DFT results

HSE06 hybrid DFT gives ordered Sn2HgSeS0.5Te1.5 in Pm a mean nearest-neighbour (NN) distance of sulfur for a coordination number of 4 of 2.726 Å and a mean nearest-neighbour (NN) distance of selenium for a coordination number of 4 of 2.902 Å.
HSE06 hybrid DFT predicts that the (0001) surface plane of Zn2PdMg4 in R-3m (14.4-Å-thick slab) (remark: doubtful: it includes the strain energy of another functional's geometry) has a specific surface energy of 0.7 J/m^2.
r2SCAN meta-GGA gives KCsSiH6 in F-43m a V/N of 15 Å³/atom.
r2SCAN meta-GGA gives the (110) surface of SrPtIn4 in Cmcm (8.8 Å film) a specific surface energy of 0.8 J/m^2.